Simulation summary

Crystal  Space group  Case  Theory  ⁶⁷Zn electric quadrupole coupling e²qQ/h [MHz]  Atomic spin population (Voronoi partitioning) [electrons]
wurtzite zinc monoxide  P6$_3$mc  $\mathrm{Rh_{Zn}}$, charge +1, spin 1, about C3v symmetry, nucleus: Zn with 4 O at 1.94 to 2.01 Å, 2.99 Å from the atom with the most spin, mean of 3 alike  r2SCAN on HSE06 geometries  20.2  -0.001